Task: estimate the GGA-PBEsol result for Sr₄Au₄AsPBi₂ (P3m1, trigonal).
Answer: average volume per atom 26.3 Å^3/atom

Task: estimate the PET-OMat-S (machine-learned potential) result for BaPd₂S₄ (P2₁/m, monoclinic) (-0.8% biaxial strain in the (001) plane).
Answer: average volume per atom 22.8 Å^3/atom